Simulation summary

a single Ag adatom on monolayer WS2 under 3% of biaxial tension was studied in r2SCAN+rVV10 (remark: this method missed its lab check on metal adatoms), where its energy of adsorption from the free atom (negative for stable adsorption) equals -0.723 eV.
Within HISS, In_P near the Al2O3/In-terminated InP(001) interface (7.8 Å into the InP from interface 2, the lower cation-terminated (001) face of InP against Al2O3, at a site bonded to 4 In) (remark: one site in one model; includes a wider rearrangement of the stack; its depth differs with its charge; the same calculation in HSE06 missed its lab check) is found to have an ε(+4/+2) − E_VBM, InP of 0.24 eV.
Within HSE06, fluorine substituting for oxygen in amorphous indium zinc oxide with In:Zn = 1:5 (mean value over the sites) (remark: a learned potential made the glass; not checked against measurements; the sites that gave a value needn't be typical; some of the neutral vacancies are shallow in r2SCAN, and may ionise in a larger cell) is found to have a Fermi level, counted upwards from the conduction band minimum, at which the ion takes two electrons and parts into a neutral O vacancy and a distant ion (charge +1) of 0.83 eV.
Within HSE06-D3(BJ), the band of the bend of OH bonded to Si (mixed with the Si-O stretch of OH bonded to Si; one mode per cell) at the reacting site after the step O-HfCl3* + H2Se → O-HfCl2(SeH)* + HCl (earlier: HfCl4 binds at O-H and loses Cl as HCl) on α-cristobalite SiO2(101) with 4.9 single silanols per nm² (1.6 nm² cell) (remark: such values missed their lab check in r2SCAN+rVV10; the product may have lower forms) is found to have an ω_harm of 1012 1/cm.
An O atom (neighbours Ga at 1.87 Å (which has 5 O), Ga at 1.90 Å (5 O), Ga at 2.09 Å (4 O), Ga at 2.11 Å (5 O); 2.28 Å from the defect) at an O vacancy holding one H (charge 0; as H on metal; the missing O was bonded to 3 Ga; nearest metals Ga at 1.6 Å, Ga at 1.8 Å, Ga at 2.3 Å, Ga at 3.3 Å and Ga at 3.7 Å) in glassy Ga2O3 was studied in LAK on r2SCAN geometries (remark: not checked against measurements; a learned potential made the glass; this form is never the stable one in HSE06), where its isotropic component of the ¹⁷O hyperfine tensor equals -119 MHz, its ¹⁷O hyperfine principal value (smallest in magnitude) equals -107 MHz, its ¹⁷O hyperfine tensor eigenvalue of second-largest magnitude equals -108 MHz and its largest-magnitude principal value of the ¹⁷O hyperfine tensor equals -142 MHz.
Within optB88-vdW on rev-vdW-DF2 geometries, an ordered monolayer of the phosphonic acid C8H19O3P (R-PO(OH)2 → RPO3H* + ½ H2, R = octyl) on clean rhodium (111) surface (remark: this kind of calculation missed its lab check) is found to have a most stable coverage by energy per molecule (among 3.22, 4.02 and 4.6) of 4.02 molecules/nm².
Within DD-r2SCAN, boron-site chromium in cubic BAs (most favourable atomic arrangement for each defect charge) (remark: not checked against measurements) is found to have a diagonal component of the isotropic elastic dipole tensor, P11 = P22 = P33 (charge state +1, EF at VBM, positive for lattice expansion) of 14.3 eV.
Within ωB97X-D3(BJ), the ligand redistribution TaH3F2(g) + AlH3(g) → TaH4F(g) + AlH2F(g) is found to have a distance between the Ta and F atoms of the reacting bond in the first reactant of 1.86 angstrom, a Mayer bond index for the Ta-F bond that reacts in the first reactant of 1.06, a Hirshfeld atomic charge on tantalum in reactant 1 of 0.73 e, an Al–H interatomic distance for the bond undergoing reaction in the second reactant of 1.59 angstrom, a Mayer bond index for the Al-H bond that reacts in the second reactant of 0.95 and a Hirshfeld charge on Al in the second reactant of 0.49 e.
Boron-site silicon complexed with boron-site aluminum in h-BN (P6_3/mmc) (at the measured lattice, charge 0, spin 1/2, about C1 symmetry, nucleus: B with 3 N at 1.43 to 1.46 Å, 2.62 Å from the atom with the most spin) was studied in HSE06 (remark: in a test radical the isotropic part was over 25% off the all-electron value), where its smallest-magnitude principal value of the ¹¹B hyperfine tensor equals -0.36 MHz, its middle ¹¹B hyperfine tensor eigenvalue (ordered by magnitude) equals -1.83 MHz, its principal ¹¹B hyperfine coupling constant with the largest absolute value equals -2.57 MHz and its core-polarization correction to the ¹¹B Fermi-contact hyperfine coupling equals -0.24 MHz.
Within ωB97X-D3(BJ), the ligand redistribution Zr(CH3)3Cl(g) + Al(CH3)3(g) → Zr(CH3)4(g) + Al(CH3)2Cl(g) is found to have a length of the newly formed Zr–C bond in the first product of 2.22 angstrom, a Zr–C Mayer bond order in the first product (new bond) of 1.00, a Hirshfeld stockholder charge on the first product's zirconium atom of 0.77 e, an interatomic distance R(Al-Cl) of the newly created bond in the second product of 2.11 angstrom, a second-product Mayer bond order for the newly created Al–Cl bond of 1.14 and a Hirshfeld charge at the Al center of the second product of 0.58 e.
An In atom (bonded to 5 O at 2.08 to 2.22 Å) in amorphous In-Ga-Zn oxide (In:Ga:Zn = 5:1:3) (defect-free, quenched sample 6) was studied in LAK on r2SCAN geometries (remark: such values missed their lab check, which had only other elements; a learned potential made the glass), where its QCC C_Q for In-115 equals 104 MHz.
Within LAK on r2SCAN geometries, α-Ga2O3 (R-3c) with F on 4.17% of the O sites (2.6×10²¹ cm⁻³) (periodic array of neutral dopants, at the undoped r2SCAN lattice, no spin-orbit coupling) (remark: the same calculation in HSE06 missed its lab check) is found to have an EF − EV of 5.477 eV, an electron optical effective mass of 0.533 mₑ and an unscreened Drude plasma energy of 2.59 eV.
Within r²SCAN, an interstitial iron atom complexed with a substitutional carbon dopant in Si (μ_tot(q = +1) = 3 μB, μ_tot(q = 0) = 2 μB, q = +1 in a metastable atomic configuration) (remark: the pair isn't bound at some charges) is found to have a generalised configuration coordinate offset ΔQ between the +1 and 0 charge states of 1.23 amu^½ Å and a largest atomic displacement between the +1 and 0 charge states of 0.09 angstrom.
Within r2SCAN molecular dynamics, one impact of a neutral 25 eV Ar atom on fluorinated monoclinic HfO2(-111), with 18.3 F per nm², after adding 3.1 HF per nm² (incident at 0° to the surface normal, trajectory 1.60 Å and 0.76 Å from two F atoms at depths of 2.5 Å and 3.6 Å below the top respectively, 0 K slab) (remark: not checked against measurements; one trajectory, not a mean) is found to have a θf (scattered Ar, from normal) of 21 degrees and an angular deflection of the scattered argon from its initial direction of 159 degrees.
Oxygen-site bromine in zinc indium gallium oxide (ZnInGaO4) (R3m) (ordered model, O site with 1 Ga and 3 Zn neighbors, q = +1, defect density 1e20 cm⁻³, without phonon-carrier scattering, isotropic average) was studied in r2SCAN + T-matrix and Boltzmann transport (remark: this method missed its lab check on dopants that give free carriers; the real, disordered material conducts heat much less well), where its lattice thermal conductivity at room temperature with defect scattering from the mass difference only equals 22.1 W m-1 K-1.
The etch reaction PbF2(s) + HCl(g) → PbFCl(g) + HF(g) of bulk solid phase of PbF2 (Fm-3m) was studied in RPBE//r2SCAN+rVV10 (remark: only r2SCAN+rVV10 has a lab check's verdict), where its overall reaction energy per removed atom equals 1.04 eV.
Within r2SCAN+rVV10, the reaction Si-O + H2S → Si-SH + H-O of one molecule with one Si-O bond in phosphosilicate glass with one P to eight Si (modelled as Si32P4O74) (at one 1.62 Å bond picked for a low transition state, with the attacked Si bonded to 4 O, and the leaving O to 2 Si at an angle of 132° to the bond, before the molecule comes) (remark: the glass is a bond-switching model) is found to have a Bader effective charge of the Si being attacked of 3.27 e and a Bader charge on the leaving O atom of -1.62 e.
Within GGA-PBEsol, the band of the wag of NH2 bonded to Ga (mixed with the rock of NH2 bonded to Ga; the higher in wavenumber of 2 such; one mode per cell) at the reacting site after the step N-H* + HfCl4 → N-HfCl3* + HCl on GaN(10-10) fully covered with Ga–NH2 and N–H groups (one adsorbate per top-layer Ga or N) (A_cell = 1.0 nm²) (remark: not checked against measurements; the product may have lower forms) is found to have an integrated IR absorption intensity per cell, polarised along the surface normal of 1.8 km/mol.
Within r²SCAN, sulfur-site selenium in 2H-MoS2 (2H polytype, at the measured lattice, charge 0, atom: Mo with 5 S at 2.40 Å and 1 Se at 2.52 Å, 2.5 Å from the defect) is found to have a QTAIM atomic charge of Mo in the ground state of 1.20 e and a defect-induced change in the Bader charge on molybdenum of -0.04 e.
Within DD-PBE0 on HSE06 geometries, gallium-site tin complexed with arsenic-site oxygen in gallium arsenide (GaAs) (charge +1, spin 1/2, about C3v symmetry, nucleus: Ga with 4 As at 2.45 to 2.46 Å, 8.11 Å from the atom with the most spin, mean of 3 alike) (remark: this charge is never the stable one) is found to have a net spin within the atom's Voronoi cell of 0.006 electrons.
Within GGA-PBEsol, the band of the C-H stretch of CH3 bonded to N (the lower in wavenumber of 2 such; 2 modes per cell) at the reacting site before the step NMe2* → MeN=CH2* + H* (earlier: NMe2 is adsorbed alone) on pristine Ru(0001) (A_cell = 1.0 nm²) (remark: such values missed their lab check in r2SCAN+rVV10) is found to have a harmonic vibrational frequency (intensity-weighted average) of 2640 1/cm.
Within HSE06//r2SCAN+rVV10, a rearranged form of hydroxylated tetragonal SrTiO3(001), SrO-ended, with OH that bridge two Sr and lattice OH, after replacing 6.6 OH per nm² by Br (1.21 nm² cell) (remark: a rebuilt layer, which a real surface needn't reach) is found to have an E_vac(modified) − E_vac(unmodified), each relative to the potential deep in the slab of 2.92 eV.
Within PBEsol on r2SCAN geometries, indium interstitial migration in titanium silicide (Ti5Si3) (P6_3/mcm) (remark: not checked against measurements; a structure wasn't relaxed in its final electronic state) is found to have a diffusion barrier along [001] of 2.26 eV, an Em (3D), upper bound of 5.15 eV, a transition-state solution energy of In, highest saddle, vs. elemental bulk In of 3.90 eV, an energy cost of the true interstitial over the most stable form, where it replaces a host atom on its site of 1.00 eV and a diffusion barrier between interstitial sites, excluding paths that rest on a host atom's site of 1.26 eV.
Within r2SCAN+rVV10, a single nickel adatom at the B-type step edge, with its triangular microfacet, on gold (111) (remark: this method missed its lab check on barriers; the adatom is metastable, as it's lower once it enters or rearranges the surface) is found to have an upper-terrace diffusion barrier (hopping) of 0.113 eV, an activation energy for adatom hopping along the foot of the step of 0.302 eV, an Ea for step descent by hopping (initial state at the upper step edge) of 0.438 eV, an ESB for a descending hop (descent transition state relative to terrace transition state) of 0.263 eV, a push-out barrier for step descent, from the upper edge of 0.106 eV and an excess energy of the exchange-descent transition state over the terrace-diffusion transition state of -0.068 eV.
A Zn atom (neighbours O at 1.89, 1.94, 1.96 and 2.06 Å; nearest metal In at 2.97 Å; 2.29 Å from the defect) at interstitial H (charge +1; as a hydroxyl; nearest metals Zn at 2.3 Å, Zn at 2.5 Å, In at 2.6 Å, In at 2.8 Å and In at 2.8 Å) in amorphous In-Ga-Zn oxide (In:Ga:Zn = 3:1:1) was studied in LAK on r2SCAN geometries (remark: such values missed their lab check; a learned potential made the glass; includes a lasting rearrangement of the glass), where its ⁶⁷Zn quadrupole coupling constant (C_Q) equals 32.6 MHz and its quadrupole asymmetry parameter η equals 0.60.
Mg on Hf's site next to Ta on Hf's site in HfZrO4 (Pc) (polar orthorhombic phase, Hf and Zr in alternate (001) planes, charge 0, spin 1/2, about C1 symmetry, nucleus: Hf with 7 O at 2.02 to 2.27 Å, 2.27 Å from the atom with the most spin) was studied in PBEsol on HSE06 geometries, where its net spin within the atom's Voronoi cell equals -0.010 electrons.
Within ωB97M-V//r2SCAN+rVV10, the ligand transfer F* + SiHCl(CH3)2 → Cl* + SiHF(CH3)2, which hands Cl to a top In atom (originally bonded to 3 O and 3 F) on fluorinated bixbyite In2O3(111), with 3.4 F per nm² (1.78 nm² cell) (remark: not checked against measurements; the reagent may bind far more strongly at the surface's O) is found to have an E_ads of the reactant prior to reaction (more negative = stronger binding) of -0.53 eV.
Within r²SCAN, one boron atom introduced into the amorphous TaN structure (single cell, most stable site, Ta neighbors at 2.20, 2.28, 2.28, 2.32, 2.36, 2.41 Å) (remark: a most stable site has a host atom moved to another place, and a lower one may have been missed; a learned potential made the glass) is found to have an ω_min of the three B vibrational modes in the frozen-host approximation of 524 1/cm, a second-highest of the three vibrational frequencies of B in the frozen host of 615 1/cm and a frequency of the highest of three localized B vibrations with the host held fixed of 711 1/cm.
Within TASK, Zn on Hf's site near the interface of amorphous HfO2 on amorphous In3GaZn2O8 (5.4 Å into the amorphous HfO2 from interface 1, at a site bonded to 6 O) (remark: one site in one model; a metastable level in HSE06; the same calculation in HSE06 missed its lab check) is found to have an ε(-1/-2) − E_VBM, a-In3GaZn2O8 of 0.02 eV.
Within r2SCAN+rVV10//rev-vdW-DF2, the reaction CoCp(CO)2* → CoCp(CO)* + CO* on Co/Si-terminated CoSi(100) precovered with 6.4 Cl per nm² (1.56 nm² cell) (remark: the same calculation in rev-vdW-DF2 missed its lab check on clean surfaces' barriers; the barrier may be too high, as the path starts above the reactants' lowest state; any barrier to entering the layer is left out; the slab's lower magnetic state isn't used) is found to have a transition-state energy referenced to the vapour-phase reactant of -0.63 eV.
Within r²SCAN, a Ga atom (bonded to 4 O; 3.84 Å from the defect) at interstitial H (charge -1; as H on metal; nearest metals Zn at 1.6 Å, Zn at 2.2 Å, Zn at 2.4 Å, Zn at 2.8 Å and Ga at 2.8 Å) in a-Ga-Zn-O (cation ratio Ga:Zn = 1:1) (remark: not checked against measurements; a learned potential made the glass; usually not the lowest form at this charge; includes a lasting rearrangement of the glass; without the cell's charged background, about 0.2 eV higher per unit of positive charge; with the core hole its sign may differ) is found to have a Ga 1s binding energy shift in the initial-state approximation, relative to the Ga mean in the pristine film of 0.17 eV and a Ga 1s binding energy shift in the initial-state approximation, relative to the same atom without the defect of -0.27 eV.
the bond-breaking step CH3OH* → CH2OH* + H* on chlorine-precovered molybdenum (110), 8.9 Cl nm⁻² (lateral cell area: 1.12 nm²) was studied in rev-vdW-DF2 (remark: this method missed its lab check on clean surfaces' barriers; the layer rearranges into a higher form than its reference, and a lower one may exist; it binds differently on the clean surface), where its coverage-induced shift of the transition-state energy from its clean-surface value, both relative to the gas phase equals 1.47 eV.